Simulation summary

formula & symmetry & case & functional & calculated band gap [eV] \\
\hline
orthorhombic Al$_2$YLuO$_6$ & Imm2 & on the lattice of LaYAl2O6 & PBE+U & 4.29 \\
rhombohedral Al$_5$BN$_6$ & R3 & +1% biaxial strain in the (0001) plane & PBE0@PBE & 6.24 \\
tetragonal ordered Al$_{0.75}$In$_{0.25}$N & I4/mmm & - & WC & 2.25 \\
trigonal Sn$_2$Bi$_2$Au$_3$Pt & P3m1 & at 2 GPa & DFT-r2SCAN & 0.00 \\